PBEsol on HSE06 geometries run on beta-trisilicon tetranitride, B_Si defect, charge 0, spin 1/2, about Cs symmetry, nucleus: N with 3 Si at 1.74 to 1.75 Å, 2.81 Å from the atom with the most spin, mean of 2 alike finished: isotropic ¹⁴N hyperfine coupling a = 3.68 MHz, axial ¹⁴N hyperfine coupling b (A∥ = a + 2b) = 4.85 MHz, quadrupole coupling eQVzz/h of ¹⁴N = -1.41 MHz, net spin on the atom (in its Voronoi cell) = 0.092 electrons